ZnAuAg3 (Cm) by r2SCAN (remark: doubtful: the cell and its end members may not have kept one structure) => energy of mixing from Au2Ag3 and Zn2Ag3 in the C2/m structure -18.80 meV/atom